First-principles data

compound  case  method  remark  activation energy of the forward reaction [eV]  E$_a$,rev [eV]  energy of the final state relative to the initial state [eV]
Si(001)/SiO$_2$ interface  Si dangling bond (backed by three Si, a centre of the Pb family) near the interface, 0.9 Å into the Si from interface 1, total charge +1, reaction: Si-H + H in a bond of the channel → bare Si + H2  HSE06  one path at one site in one model; the H2 is bound to the site; may include a change elsewhere in the stack; this method missed its lab check  1.29  0.45  0.84